r2SCAN+SOC predicts that Ba4Pt2AuZn in P-6m2 has an average DOS within approximately ±0.4 eV of the Fermi level of 0.720 states/eV per atom. r²SCAN gives Pb3SeSI2 in P2/m (2 + 2 superlattice) a mean atomic volume of 36.7 Å³/atom. r²SCAN gives orthorhombic TaRh in #51 an enthalpy of formation of -0.47 eV/atom. LDA (VWN) gives monoclinic LaZrCo2SiGe in #10 (superlattice, 1/1 stacking) an average DOS within approximately ±0.4 eV of the Fermi level of 0.702 states/eV per atom. r²SCAN predicts that TiAuGeSi in P4/nmm (remark: doubtful) has an index of refraction n for 589 nm light of 3.513. RS-DDH gives monoclinic CaMgPN3 in #8 (superlattice, 2/2 stacking) (remark: doubtful: differences from other cells or methods may come from unequal k-meshes, smearings or other settings) a calculated Eg of 4.77 eV. r²SCAN predicts that rhombohedral ZnInAsSe in #160 has an average electron effective mass of 0.06 m0. r²SCAN gives tetragonal BaAg2Sb2 in #139 a mean atomic volume of 27.8 Å³/atom. r²SCAN gives tetragonal Ta2VMn in #123 an enthalpy of formation of -0.06 eV/atom. r²SCAN gives tetragonal Sc2Rh4Ni2BC in #123 (superlattice, 2/2 stacking) an average DOS within approximately ±0.4 eV of the Fermi level of 0.420 states/eV per atom. r2SCAN+SOC gives Ti2TaMoCu2 in P21/m (2 + 2 superlattice) an average DOS within approximately ±0.4 eV of the Fermi level of 0.701 states/eV per atom. BEEF-vdW gives orthorhombic Co2ZrSiGe in #67 (superlattice, 2/2 stacking) an average DOS within approximately ±0.4 eV of the Fermi level of 0.656 states/eV per atom.